Computed values

rock-salt ZrB by DFT (PBE) → theoretical density 5.742 g/cc, average distance from each atom to its closest neighbor 2.453 Å, cell length a 4.905 Å, mean B-site bond distance (CN = 6) 2.453 Å; vs experimental value: density = 6.7 g/cm³ (NaCl type, from X-rays), a = 4.65 Å (face-centered cubic, X-ray diffraction)
TlNaI₂ (P4/mmm, #123) by DFT (PBEsol) → theoretical density 5.954 g/cc, average distance from each atom to its closest neighbor 3.497 Å, cell length a 4.053 Å, c 8.171 Å, mean Na-site bond distance (CN = 8) 3.473 Å
MoSb₂ (Pnnm, #58) by DFT (PBEsol) → theoretical density 8.181 g/cc, average distance from each atom to its closest neighbor 2.693 Å, cell length a 6.290 Å, lattice parameter b 6.887 Å, c 3.181 Å, mean Mo-site bond distance (CN = 6) 2.711 Å
Hf2ZrTaO8 (Amm2) by DFT (PBEsol) → theoretical density 9.676 g/cc, average distance from each atom to its closest neighbor 2.055 Å, cell length a 3.565 Å, lattice parameter b 7.136 Å, c 10.21 Å, mean Ta-site bond distance (CN = 4) 2.026 Å
HfSSe (R3m, #160) by PBE+D3(BJ) → theoretical density 7.032 g/cc, average distance from each atom to its closest neighbor 2.598 Å, cell length a 3.564 Å, c 18.64 Å, mean Hf-site bond distance (CN = 6) 2.621 Å
Mg₃CdZn₂Se₆ (P3m1, #156) by DFT (PBEsol) → theoretical density 4.336 g/cc, average distance from each atom to its closest neighbor 2.511 Å, cell length a 4.140 Å, c 20.38 Å, mean Se-site bond distance (CN = 4) 2.541 Å
zinc-blende CdSe (F4̄3m, #216) by DFT (PBEsol) → theoretical density 5.673 g/cc, average distance from each atom to its closest neighbor 2.630 Å, cell length a 6.074 Å, shortest distance between cadmium and a neighbouring atom 2.630 Å; vs experimental value: density = 5.74 g/cm³ (zincblende, 300 K), a = 6.077 Å (zinc blende)
Cd4SSe3 (Pmm2), at 2 GPa by rev-vdW-DF2 → theoretical density 6.827 g/cc, average distance from each atom to its closest neighbor 2.754 Å, mean Cd-site bond distance (CN = 3) 2.777 Å
Ba₂MgBr₆ (P3̄m1, #164) by DFT (PBE) → theoretical density 4.080 g/cc, average distance from each atom to its closest neighbor 3.034 Å, cell length a 5.492 Å, c 12.12 Å, average distance from the Br site to its first coordination shell 3.521 Å
InVC2 (P3m1), P3m1 order with 40% unlike pairs by DFT (PBE) → theoretical density 5.573 g/cc, average distance from each atom to its closest neighbor 1.986 Å, cell length a 3.470 Å, c 21.69 Å
NiRu (P4/mmm) by DFT (PBE) → theoretical density 10.71 g/cc, average distance from each atom to its closest neighbor 2.590 Å, cell length a 2.590 Å, c 3.694 Å, mean Ru-site bond distance (CN = 12) 2.597 Å
ordered PtS₀.₅Se₁.₅ (P3m1, #156) by PBE+D3(BJ) → theoretical density 9.556 g/cc, average distance from each atom to its closest neighbor 2.489 Å, cell length a 3.723 Å, c 19.09 Å
LiGaOTe (P3m1, #156) by DFT (PBE) → theoretical density 4.959 g/cc, average distance from each atom to its closest neighbor 2.380 Å, cell length a 3.084 Å, c 8.954 Å, mean O-site bond distance (CN = 6) 2.157 Å
CePdSn (F4̄3m, #216) by r2SCAN meta-GGA → theoretical density 8.105 g/cc, average distance from each atom to its closest neighbor 2.897 Å, cell length a 6.689 Å, mean Ce-site bond distance (CN = 4) 2.897 Å
GaSbTe3 (C2/m) by PBE+D3(BJ) → theoretical density 6.613 g/cc, average distance from each atom to its closest neighbor 2.814 Å, cell length a 15.30 Å, lattice parameter b 4.142 Å, c 9.112 Å, conventional-cell β 92.62 °
TiAl3N4 (P-43m) by DFT (PBEsol) → theoretical density 3.519 g/cc, average distance from each atom to its closest neighbor 1.914 Å, cell length a 4.435 Å, mean Ti-site bond distance (CN = 4) 1.957 Å